When a Mo atom (bonded to 5 S at 2.36 to 2.38 Å; 2.3 Å from the defect's centre; 3.0 Å into the monolayer MoS2 from the other interface) at an S vacancy (charge -1; spin moment 1 μB; 1.6 Å into the monolayer MoS2 from the interface) in a stack of amorphous Al2O3 on monolayer MoS2 is calculated with PBEsol ΔSCF on HSE06+D3(BJ) geometries (remark: atoms' shifts narrowly missed their lab check; one small model of the interface; includes a move of the unpaired electrons, which photoemission may not show), the final-state (screening) part of the Mo 3d shift (relative to the same atom without the defect) is -0.20 eV.